Calculated properties

formula & space group & case & functional & remark & electron affinity [eV] \\
\hline
Fe$_{2}$P$_{2}$O$_{7}$ (ferrous pyrophosphate) & C2/m & (010) face, film thickness 8.0 Å & r²SCAN+rVV10 & doubtful: the cells may differ in a second way, such as a distortion that only some of them made, so their differences needn't come from the stated change & 3.42 \\
rubidium sodium hydride RbNa$_{2}$H$_{3}$ & Immm & (100) face, film thickness 7.6 Å & SOGGA & - & 1.08 \\